Ca3Cl2Fe2O5 (I4/mmm, tetragonal) | DFT-r2SCAN | unit-cell parameter a 3.859 Å | unit-cell edge length c 23.23 Å | calculated density 3.676 g/cc | avg. NN distance r_NN 2.226 Å
La2ZnPtO6 (C2/m) | MACE-MPA-0 (machine-learned potential) | volume 13.0 Å³ per atom